Calculated properties

We ran r2SCAN+rVV10 on 2L-SnS₂ (antiparallel, AbC AcB → AbC BaC sliding) (under a vertical pressure of 1 GPa, sites lettered from the bottom, anions in capitals) (remark: not checked against measurements) and found that its lattice parameter fixed to that of the isolated monolayer is 3.655 angstrom, its change in the vacuum-to-vacuum electric potential difference, top minus bottom is -28.3 mV, its magnitude of ΔP_2D/2 on switching (out-of-plane dipole per unit area) is 0.125 pC/m, its sliding energy barrier is 25.48 meV per unit cell, its areal sliding energy barrier is 2.203 meV Å⁻² and its peak interlayer shear stress τ_max is 527 MPa.

We ran HSE06 ΔSCF on r2SCAN+rVV10 geometries on a C atom (in C3H8N; bonded to 3 H and N) of the adsorbed product of the step Hf(NEtMe)4 → Hf(NEtMe)3* + NEtMe* on bare Ge(100), with buckled dimers (p(2×2)) (coverage 0.78 per nm²) (remark: its lab check passed, but had no case like this; the product may have lower forms) and found that its C 1s binding energy (referenced to the vacuum level of the adsorbate-free surface, calibrated to one measured line) is 290.13 eV.

When parallel-stacked bilayer MoS₂ in AbA BcB registry (at +1% biaxial strain, sites lettered from the bottom, anions in capitals) is calculated with LDA (remark: not checked against measurements), the vacuum-aligned VBM (upper-side vacuum) is -5.574 eV and the CBM energy referenced to the top-surface vacuum level is -4.556 eV.

When gaseous Cd(NEt2)2 is calculated with PBE0-D3(BJ), the Cd-L bond length (L bound through N) is 2.005 angstrom, the IAO net atomic charge on the central cadmium atom is 1.28 e and the net atomic charge of the central cadmium atom by Bader partitioning is 1.01 e.

When a vacancy of Sn in α-SnO (P4/nmm) (charge -2, atom: O with 3 Sn at 2.09 to 2.12 Å, 2.5 Å from the defect) is calculated with PBEsol ΔSCF on r2SCAN geometries (remark: such values missed their lab check), the O 1s XPS chemical shift relative to the defect-free host is -0.79 eV.

When the point defect Moᵢ in tellurantimony (Sb₂Te₃) is calculated with HSE06 (remark: this charge state isn't settled), the shortest Mo–Sb bond length, q = +2 is 2.75 angstrom and the shortest Mo–Te bond length, q = 0 is 2.45 angstrom.

We ran r²SCAN on an In atom (bonded to 6 O; 3.94 Å from the defect) at an O vacancy (charge 0; the missing O was bonded to 3 In and 1 Zn; nearest metals In at 1.5 Å, Zn at 1.8 Å, In at 2.3 Å, In at 2.9 Å and Zn at 3.3 Å) in amorphous oxide with a metal composition of In:Ga:Zn = 5:1:6 (remark: not checked against measurements; a learned potential made the glass; with the core hole its sign may differ) and found that its In 1s binding energy shift in the initial-state approximation, relative to the In mean in the pristine film is -0.19 eV and its In 1s binding energy shift without final-state effects, relative to the same atom in the absence of the defect is 0.06 eV.

When the initial uptake of MoCl5 with no inhibitor on bare C54-TiSi₂(001) vs. a-SiO₂ (4.1 OH/nm²) (precursor at 10 Pa) is calculated with transition-state theory on optB88-vdW//r2SCAN+rVV10 (no better than guessing on published processes) (remark: r2SCAN+rVV10 missed its lab check on sticking probabilities; first steps on ideal surfaces, not a film's selectivity; one patch of a glass that a learned potential made; the slab has a lower form; this approach missed its lab check on selectivity; uptake on SiO2 may be too low; uptake on TiSi2(001) may be too high), the log₁₀ of the uptake-rate ratio of TiSi₂(001) to SiO₂ at 250 °C is 0.0, the log₁₀ of the uptake-rate ratio of TiSi₂(001) to SiO₂ at 400 °C is 0.4 and the log₁₀ of the uptake-rate ratio of TiSi₂(001) to SiO₂ at 550 °C is 1.0.

We ran detailed balance with unit sticking on r2SCAN+rVV10//rev-vdW-DF2 on adsorbed PH₃ on Si-terminated CoSi₂(111) (remark: the same calculation in rev-vdW-DF2 missed its lab check on binding energies) and found that its log10(k_des/s⁻¹) at 200 °C is 0.9, its log10(k_des/s⁻¹) at 300 °C is 3.6 and its log10(k_des/s⁻¹) at 400 °C is 5.5.

We ran r2SCAN+rVV10//rev-vdW-DF2 on dissociation of adsorbed AlHBr into adsorbed AlH and an adsorbed Br atom on Al-terminated γ-TiAl(110) (remark: this method puts whole depositions too far uphill; the slab's lower magnetic state isn't used) and found that its Δ_rE for separately adsorbed species is 0.19 eV.

We ran HSE06 on r2SCAN+rVV10 geometries on a 3-layer stack of BN in Ab Bc Ab stacking (sites lettered from the bottom, anions in capitals) (remark: not checked against measurements) and found that its calculated bandgap energy is 5.71 eV.

We ran r²SCAN on substitutional F on the O site in amorphous Ga-Zn-O (Ga:Zn = 1:5) (at an O site originally bonded to Ga at 1.82 Å, Zn at 1.96 Å, Zn at 2.02 Å, Zn at 2.38 Å) (remark: a learned potential made the glass; not checked against measurements; one site in one model) and found that its ΔE for filling V_O with ½F₂ (q = 0 → +1, E_F = E_CBM, negative if favorable) is -4.15 eV and its ΔE for filling V_O with ½F₂ (q = +2 → +1, E_F = E_CBM, negative if favorable) is -5.13 eV.